Computed values

zinc-blende SiGe (F-43m), C on Si's site next to P on Ge's site, an ordered alloy by DFT-HSE06 (remark: C_Si–P_Ge(+1) can rearrange into a lower defect; C_Si(0) can rearrange into a lower defect) -> pair binding energy for EF at the VBM (positive means attraction) -0.49 eV, pair binding energy for EF at midgap (positive means attraction) -0.49 eV
corundum (Al2O3), carbon–carbon complex (C_O–C_O) by DFT-r2SCAN (remark: C_O–C_O(+8) may not be converged; the host may rearrange around C_O–C_O(+8); C_O(+4) may not be converged; a level of C_O–C_O may be missing) -> pair binding energy for (C_O-C_O)[+8] from C_O[+4] + C_O[+4] (positive means attraction) -2.58 eV
diamond cubic Si, nickel–zinc complex (Ni_i–Zn_Si) by DFT-r2SCAN -> pair binding energy for (Zn_Si-Ni_i)[0] from Zn_Si[0] + Ni_i[0] (positive means attraction) 0.92 eV, pair binding energy for (Zn_Si-Ni_i)[-1] from Zn_Si[-1] + Ni_i[0] (positive means attraction) 0.69 eV
rutile (TiO2), vacancy–gallium complex (V_O–Ga_Ti) by DFT-HSE06 (remark: sensitive to the host's soft mode) -> pair binding energy for Fermi level at the host's own trapped hole's level (positive means attraction) 0.27 eV, pair binding energy for EF at midgap (positive means attraction) 0.29 eV, pair binding energy for Fermi level at the host's own trapped electron's level (positive means attraction) 0.07 eV, pair binding energy for neutral defects (positive means attraction) 3.05 eV